r2SCAN+D4, averaged at 300 K gives copper(I) selenocyanate in P6_3mc, #186 an average effective mass of holes of 0.84 mₑ.